Computed values

Pd7Pb (No. 225), lattice parameters set to Ag7Pb values
functional: GGA-PBEsol
calculated band-gap energy: 0.00 eV